When C on Al's site next to a vacancy of O in alpha-Al2O3 (R-3c) (net spin 0 μB at charge +1 and 1 μB at charge 0, in a metastable form at charge 0) is calculated with HISS + one-dimensional multiphonon theory with HSE06 coupling (remark: one charge is never the lowest (negative U); from an extrapolated curve; other routes probably dominate; depends on where the coupling is taken; such values missed their lab check badly, and real capture can be far faster), the electron capture cross-section σn at 300 K via direct multiphonon emission, defect charge q = +1 before capture is 1.7e-20 cm².
We ran HISS + one-dimensional multiphonon theory with HSE06 coupling on substitutional sulfur next to substitutional platinum in Si (N↑ − N↓ equivalent to 1 μB at q = +1 and 2 μB at q = 0) (remark: the spin is unsure; from an extrapolated curve; other routes probably dominate; such values missed their lab check badly, and real capture can be far faster) and found that its electron capture cross-section σn at 300 K via direct multiphonon emission, defect charge q = +1 before capture is 1e-18 cm² and its hole capture cross-section σp at 300 K via direct multiphonon emission, defect charge q = 0 before capture is 2.3e-24 cm².
When silicon incorporated on the hafnium sublattice in orthorhombic HfO2 (#29) (spin-polarized, total moment 0 μB at charge state 0 and 1 μB at charge state -1, not the lowest-energy structure but a metastable one at charge state 0) is calculated with DD-r²SCAN + one-dimensional multiphonon theory with HSE06 coupling (remark: the carrier changes its orbital on the way; from an extrapolated curve; such values missed their lab check badly, and real capture can be far faster), the electron capture cross-section σn at 300 K via direct multiphonon emission, defect charge q = 0 before capture is 4.2e-15 cm².
We ran HSE06 + one-dimensional multiphonon theory on palladium incorporated on the aluminum sublattice in AlN (N↑ − N↓ equivalent to 1 μB at q = -2 and 0 μB at q = -3) (remark: the carrier changes its orbital on the way; such values missed their lab check badly, and real capture can be far faster) and found that its electron capture cross-section σn at 300 K via direct multiphonon emission, defect charge q = -2 before capture is 1.5e-20 cm², its electron capture cross-section σn at 150 K via direct multiphonon emission, defect charge q = -2 before capture is 4.7e-22 cm², its electron capture cross-section σn at 450 K via direct multiphonon emission, defect charge q = -2 before capture is 8e-20 cm², its direct multiphonon electron capture coefficient at 300 K for the defect in charge state -2 is 3.1e-13 cm³/s and its thermal activation energy of σn near 300 K, electron capture at q = -2 is 0.12 eV.
When a hydrogen interstitial next to arsenic incorporated on the silicon sublattice in 4H-SiC (Si site with quasi-cubic stacking, spin magnetic moments of 1 μB in the +1 charge state and 0 μB in the 0 charge state, with the +1 state in a metastable atomic configuration) is calculated with r²SCAN + one-dimensional multiphonon theory with HSE06 coupling (remark: one charge is never the lowest (negative U); other routes probably dominate; such values missed their lab check badly, and real capture can be far faster), the electron capture cross-section σn at 300 K via direct multiphonon emission, defect charge q = +1 before capture is 1.1e-21 cm².
We ran DD-r²SCAN + one-dimensional multiphonon theory with HSE06 coupling on a vacancy on the oxygen sublattice next to lithium incorporated on the gallium sublattice in beta-Ga2O3 (#12) (O site with 3 Ga neighbours at a mean 1.91 Å and Ga site with 6 O neighbours at a mean 2.00 Å, magnetic moment 1 μ_B at q = -1 and 0 μ_B at q = -2, metastable configuration at q = -2) (remark: one charge is never the lowest (negative U); one vibration describes it poorly; the host also self-traps holes; from an extrapolated curve; other routes probably dominate; such values missed their lab check badly, and real capture can be far faster) and found that its hole capture cross-section σp at 300 K via direct multiphonon emission, defect charge q = -2 before capture is 2e-24 cm².
We ran r²SCAN + one-dimensional multiphonon theory with HSE06 coupling on zinc incorporated on the gallium sublattice next to iron incorporated on the gallium sublattice in GaN (spin-polarized, total moment 4 μB at charge state 0 and 5 μB at charge state -1, not the lowest-energy structure but a metastable one at charge state 0) (remark: other routes probably dominate; such values missed their lab check badly, and real capture can be far faster) and found that its electron capture cross-section σn at 300 K via direct multiphonon emission, defect charge q = 0 before capture is 2e-22 cm².
We ran HISS + one-dimensional multiphonon theory with HSE06 coupling on vanadium incorporated on the titanium sublattice in antiferrodistortive SrTiO3 (N↑ − N↓ equivalent to 0 μB at q = +1 and 1 μB at q = 0) (remark: the carrier changes its orbital on the way; depends on the cell's size; may include a distortion of the host itself; from an extrapolated curve; such values missed their lab check badly, and real capture can be far faster) and found that its electron capture cross-section σn at 300 K via direct multiphonon emission, defect charge q = +1 before capture is 1.2e-15 cm².
When a sodium interstitial next to germanium incorporated on the silicon sublattice in α-quartz SiO2 (#154) (spin-polarized, total moment 1 μB at charge state 0 and 0 μB at charge state -1, not the lowest-energy structure but a metastable one at charge state 0) is calculated with HSE06 + one-dimensional multiphonon theory (remark: it has rearranged away from the named sites; one charge is never the lowest (negative U); such values missed their lab check badly, and real capture can be far faster), the electron capture cross-section σn at 300 K via direct multiphonon emission, defect charge q = 0 before capture is 2.5e-22 cm², the electron capture cross-section σn at 150 K via direct multiphonon emission, defect charge q = 0 before capture is 3e-23 cm², the electron capture cross-section σn at 450 K via direct multiphonon emission, defect charge q = 0 before capture is 2.6e-21 cm², the direct multiphonon electron capture coefficient at 300 K for the defect in charge state 0 is 4.2e-15 cm³/s and the thermal activation energy of σn near 300 K, electron capture at q = 0 is 0.12 eV.
We ran r²SCAN + one-dimensional multiphonon theory with HSE06 coupling on a hydrogen interstitial next to tungsten incorporated on the hafnium sublattice in HfZrO4 (#7) (spin-polarized, total moment 1 μB at charge state 0 and 2 μB at charge state -1, not the lowest-energy structure but a metastable one at charge state -1) (remark: the carrier changes its orbital on the way; from an extrapolated curve; such values missed their lab check badly, and real capture can be far faster) and found that its electron capture cross-section σn at 300 K via direct multiphonon emission, defect charge q = 0 before capture is 4.1e-15 cm².
We ran HISS + one-dimensional multiphonon theory with HSE06 coupling on Au on Zn's site in wurtzite ZnO (P63mc) (net spin 1 μB at charge +2 and 0 μB at charge +1) (remark: such values missed their lab check badly, and real capture can be far faster) and found that its hole capture cross-section σp at 300 K via direct multiphonon emission, defect charge q = +1 before capture is 5.6e-18 cm².
We ran DD-r²SCAN + one-dimensional multiphonon theory with HSE06 coupling on a hydrogen interstitial in AlAs (N↑ − N↓ equivalent to 1 μB at q = 0 and 0 μB at q = -1) (remark: one charge is never the lowest (negative U); from an extrapolated curve; such values missed their lab check badly, and real capture can be far faster) and found that its electron capture cross-section σn at 300 K via direct multiphonon emission, defect charge q = 0 before capture is 1e-16 cm².
When Se on O's site in monoclinic ZrO2 (P21/c) (on the O site with 3 Zr neighbours at a mean 2.09 Å, net spin 1 μB at charge +1 and 0 μB at charge 0) is calculated with HSE06 + one-dimensional multiphonon theory (remark: it has rearranged away from the named sites; one charge is never the lowest (negative U); other routes probably dominate; depends on where the coupling is taken; such values missed their lab check badly, and real capture can be far faster), the electron capture cross-section σn at 300 K via direct multiphonon emission, defect charge q = +1 before capture is 3.7e-21 cm², the electron capture cross-section σn at 150 K via direct multiphonon emission, defect charge q = +1 before capture is 1.2e-22 cm², the electron capture cross-section σn at 450 K via direct multiphonon emission, defect charge q = +1 before capture is 7.7e-20 cm², the direct multiphonon electron capture coefficient at 300 K for the defect in charge state +1 is 2.4e-14 cm³/s and the thermal activation energy of σn near 300 K, electron capture at q = +1 is 0.18 eV.
We ran DD-r²SCAN + one-dimensional multiphonon theory with HSE06 coupling on a vacancy on the germanium sublattice in quartz-type GeO2 (spin-polarized, total moment 1 μB at charge state -1 and 0 μB at charge state -2, not the lowest-energy structure but a metastable one at charge state -1) (remark: one charge is never the lowest (negative U); the carrier changes its orbital on the way; one vibration describes it poorly; such values missed their lab check badly, and real capture can be far faster) and found that its electron capture cross-section σn at 300 K via direct multiphonon emission, defect charge q = -1 before capture is 3.3e-24 cm².
When tellurium incorporated on the oxygen sublattice in bixbyite In2O3 (N↑ − N↓ equivalent to 1 μB at q = +1 and 0 μB at q = 0) is calculated with HSE06 + one-dimensional multiphonon theory (remark: one charge is never the lowest (negative U); other routes probably dominate; depends on where the coupling is taken; such values missed their lab check badly, and real capture can be far faster), the electron capture cross-section σn at 300 K via direct multiphonon emission, defect charge q = +1 before capture is 6.1e-16 cm², the electron capture cross-section σn at 150 K via direct multiphonon emission, defect charge q = +1 before capture is 4.7e-16 cm², the electron capture cross-section σn at 450 K via direct multiphonon emission, defect charge q = +1 before capture is 6.1e-16 cm², the direct multiphonon electron capture coefficient at 300 K for the defect in charge state +1 is 1.5e-08 cm³/s and the thermal activation energy of σn near 300 K, electron capture at q = +1 is 0.00 eV.